| Crystal | Symmetry | System | Method | E_strain [meV per atom] | avg. in-plane stress (+ = tension) [GPa] |
|---|---|---|---|---|---|
| CuSn4 | Ccce | -3% biaxial strain in the (010) plane | MACE-MPA-0 (machine-learned potential) | 11.66 | -2.753 |
| klockmannite copper monoselenide | - | ε_biax = +0.8% in the (0001) plane | PET-OMat-S (machine-learned potential) | 1.479 | 1.420 |